DFT results

compound; system; method; lowest harmonic wavenumber [cm-1]
gaseous Ga2(NEt2)2(tBu)2Cl2; from the crystal with space group P-1, 1 formula unit per primitive cell; rev-vdW-DF2; 10